DFT results

LiGa(NH2)4 (P21/c, no. 14) | r²SCAN+rVV10 | exfoliation energy 16.8 meV/Å² | exfoliation energy 23 meV/atom | layer ionisation energy 4.91 eV | layer electron affinity 1.12 eV | layer thickness between outermost nuclei 5.71 Å
YScO3 (Pnma), Zr on Y's site | r²SCAN with HSE06 band edges | transition level above valence band (-2/-3) 5.85 eV | transition level below conduction band (-2/-3) 0.48 eV
MnTeS (P2/m, no. 10) | r²SCAN+rVV10 | theoretical layer band gap 0.00 eV
ZnAlAsS (R3m, no. 160), As_S defect | DD-RSH-CAM (remark: further charges may be stable) | transition level above valence band (0/-1) 0.33 eV | transition level below conduction band (0/-1) 2.31 eV
Nb3Si2 (P4/mbm, no. 127), (100) facet, terminated by half a plane of Nb over Si | r2SCAN | tensile surface stress averaged over directions 2.2 N/m
Al1.75Co0.25O3 (R-3c, no. 167), randomly substituted solid solution | r2SCAN | mean nearest neighbour distances (Al–O) 1.91 Å | mean nearest neighbour distances (Co–O) 1.92 Å
Ba13Sn8Si6As22 (I-42m), As vacancy, site 8i at 0.17 0.17 0.97, in the growth that favours it most | r²SCAN+rVV10 with HSE06 band edges | formation energy with Fermi level at valence band top (charge +1) 0.52 eV | formation energy with Fermi level at valence band top (charge 0) 1.48 eV | formation energy with Fermi level at valence band top (charge -1) 2.19 eV
Sr2BiIrO6 (P21/c, no. 14), (001) facet, terminated by 2 O over BiIr | r2SCAN | work function 4.63 eV
ZnO, diffusion of the Na_Zn-V_Zn complex, -3 charge state | RPA+ on r²SCAN's orbitals (remark: The guest and the vacancy have formal charges of one sign, so they may repel, and be kept together only by the definition; this method missed its lab check) | migration barrier (within the (0 0 1) plane) 1.24 eV
HgSe0.881Te0.119 (P3221, no. 154), randomly substituted solid solution | HSE06 | theoretical band gap 1.33 eV
Ba3In2O6 (I4/mmm, no. 139), K_Ba defect, Wyckoff position 4e at (0, 0, 0.18) | r²SCAN with HSE06 band edges (remark: further charges may be stable) | emission width at 300 K (electron capture at charge 0) 0.51 eV
CaZn2In (Pmma), (001) surface, ending in In over Ca | r2SCAN | surface energy 0.63 J/m2
HfAu (P4/nmm), (100) surface, ending in half a plane of HfAu over HfAu | r2SCAN | outer atoms move out from slab middle (Hf) -0.28 Å | outer atoms move out from slab middle (Au) -0.14 Å
Ag4HgGe2S7 (Cc, no. 9), Sb_Ge defect, 4a (0.14, 0.18, 0.71), allowed μi giving the lowest defect ΔHf | r²SCAN with HSE06 band edges | formation energy with Fermi level in mid gap 0.60 eV
Sr5Ge2N6 (C2/c, no. 15), (001) facet, terminated by Sr over N, from the bulk band edges | HSE06 | electron affinity 0.15 eV
Pt2IrO6 (C2/m, no. 12) | HSE06 | theoretical layer band gap 1.69 eV
CaVAsO6 (P-31c), O vacancy | r²SCAN with HSE06 band edges (remark: further charges may be stable; By its imaginary polar vibration the perfect crystal would distort at 0 K, and these numbers are for the undistorted form) | zero phonon line (hole capture at charge +1) 2.11 eV | relaxation energy (hole capture at charge +1) 0.68 eV | mean phonon energy (hole capture at charge +1) 75 meV | lower bound on the Huang Rhys factor (hole capture at charge +1) 9.1 | classical barrier to nonradiative capture (hole capture at charge +1) 0.74 eV | emission peak if radiative (hole capture at charge +1) 1.43 eV
BeGeP2 (I-42d, no. 122), Li_Be defect, at the chemical potential limit most favorable to the defect | r²SCAN with HSE06 band edges | formation energy with Fermi level in mid gap 0.99 eV
BaSe2O5 (P21/c), neutral O vacancy, site 4e at 0.12 0.04 0.16, O-rich | r2SCAN | defect formation energy 2.09 eV
Fe2CuGe2 (Pmma, no. 51), (001) facet, terminated by half a plane of Cu over Fe | r2SCAN | outer atoms move out from slab middle (Cu) -0.49 Å
hexagonal Ga2S3 (P61, no. 169), O_S defect, on the 6a site, fractional coordinates 0.01, 0.67, 0.71 | r²SCAN with HSE06 band edges | unpaired electrons (charge +1) 1 | unpaired electrons (charge 0) 0.00
YNiSb (F-43m, no. 216), small hole polaron | r2SCAN (remark: no self-trapped carrier was found) | trapping energy 0.00 eV
ZrNiBi (F-43m, no. 216), Cr in dilute solid solution | r2SCAN (remark: it replaces Bi; with a chemical potential of -0.38 eV for the replaced atom) | heat of solution from its element -0.82 eV
PtSnF6 (C2/m, no. 12) | r²SCAN+rVV10 | exfoliation energy 16.7 meV/Å² | exfoliation energy 56 meV/atom | layer ionisation energy 7.96 eV | layer electron affinity 5.70 eV